DFT results

tetragonal RbNaO (rubidium sodium oxide) (space group #129), (001) surface, top layer Rb, then O, from the bulk band edges; HSE06 (remark: The ionisation energy lies outside the usual range, so it may be wrong); IP: 2.1 eV
orthorhombic TlTaS3 (thallium tantalum sulfide) (space group #62), (101) surface, top layer Tl (out of TlS2), then S, Tl, 2 S (out of TlS2) and Ta, from the bulk band edges; HSE06; IP: 4.8 eV